DFT results

1. PtInGa [F-43m]: r2SCAN bulk modulus 117 GPa